Calculated properties

reaction Pt(acac)2(g) + 2 AlH3(N(CH3)3)(g) → Pt(s) + 2 AlH2(acac)(g) + 2 N(CH3)3(g) + H2(g), acac: acetylacetonate
functional: ωB97M-V with measured sublimation enthalpies
remark: this method missed its lab check
ΔH(298 K) of reaction: -4.35 eV

reaction 1/2 [RhCl(CO)2]2(g) + 1/3 NH3(g) → Rh(s) + 2 CO(g) + 1/6 N2(g) + HCl(g)
functional: ωB97M-V with measured sublimation enthalpies
remark: this method missed its lab check
ΔH(298 K) of reaction: 0.76 eV

the reaction TiF4(g) + 4 SiH3CH3(g) → TiSi2(s) + 2 SiF2(g) + 4 H2(g) + 4 CH4(g)
functional: ωB97M-V with measured sublimation enthalpies and rev-vdW-DF2's formation energy of the solid
remark: this method missed its lab check
ΔH(298 K) of reaction: -0.23 eV

the reaction NiCp(NO)(g) + 1/2 Si2H6(g) → NiSi(s) + 4/5 CpH(g) + CO(g) + 1/10 H2(g) + NH3(g)
functional: CCSD(T) with measured sublimation enthalpies and rev-vdW-DF2's formation energy of the solid
ΔH(298 K) of reaction: -3.43 eV

reaction WOCl4(g) + 5 SiH2I2(g) → WSi2(cr) + 2 SiCl2(g) + SiO(g) + 10 HI(g)
functional: CCSD(T) with measured sublimation enthalpies and rev-vdW-DF2's formation energy of the solid
ΔH(298 K) of reaction: 6.69 eV

reaction Sc(N(CH3)2)3(g) + 1/2 Si2H6(g) → ScSi(s) + 3 CH3NCH2(g) + 3 H2(g)
functional: CCSD(T) with measured sublimation enthalpies and rev-vdW-DF2's formation energy of the solid
ΔH(298 K) of reaction: 2.11 eV

the reaction 3 Rh(Me-amd)(CO)2(g) + 2 Si2H6(g) → Rh3Si4(s) + 3 CH3NCCH2(g) + 3 HCN(g) + 6 CO(g) + 21/2 H2(g), Me-amd: N,N'-dimethylacetamidinate
functional: CCSD(T) with measured sublimation enthalpies and rev-vdW-DF2's formation energy of the solid
ΔH(298 K) of reaction: 3.70 eV

reaction Co(tmeda)Cl2(g) + 2 Zn(C2H5)2(g) → Co(s) + 2 Zn(C2H5)Cl(g) + CH3N(CH3)CHCHN(CH3)CH3(g) + C2H4(g) + C2H6(g) + H2(g), tmeda: tetramethylethylenediamine
functional: ωB97M(2) with measured sublimation enthalpies
remark: the same calculation in ωB97M-V missed its lab check
ΔH(298 K) of reaction: 0.66 eV

gas–solid reaction 5 Mo(CO)6(g) + 3 SiCl4(g) + 6 H2(g) → Mo5Si3(s) + 30 CO(g) + 12 HCl(g)
functional: ωB97M-V with measured sublimation enthalpies and rev-vdW-DF2's formation energy of the solid
remark: this method missed its lab check
ΔH(298 K) of reaction: 16.88 eV

reaction Mo(CH2CHCH2)Cp(CO)2(g) + 14/3 O3(g) → Mo(s) + 6 CO2(g) + 4 CO(g) + 5 H2(g)
functional: ωB97M-V with measured sublimation enthalpies
remark: this method missed its lab check
ΔH(298 K) of reaction: -36.05 eV

reaction Ir(CH2CHCHCH2)Cp(g) → Ir(s) + 9/2 C2H2(g) + H2(g)
functional: ωB97M(2) with measured sublimation enthalpies
remark: the same calculation in ωB97M-V missed its lab check
ΔH(298 K) of reaction: 8.91 eV

the reaction 1/2 [Cu(Me-amd)]2(g) + 1/4 O2(g) → Cu(s) + 2/3 HMe-amd(g) + 1/3 CH3NC(CH3)NCO(g) + 1/6 H2O(g), HMe-amd: N,N'-dimethylacetamidine, Me-amd: N,N'-dimethylacetamidinate
functional: ωB97M-V with measured sublimation enthalpies
remark: this method missed its lab check
ΔH(298 K) of reaction: -1.26 eV